DFT results

| Compound | Theory | Remark | Result |
|---|---|---|---|
| wurtzite-structured ZnO (10−10)/Li (110) interface | r2SCAN+rVV10 | - | vertical distance across the interface 1.61 Å |
| amorphous ZrO2 covered by Pt3Ni | r²SCAN | a learned potential made the glass; this method failed a lab check: effective work function on HfO₂ | WF_eff 4.971 eV |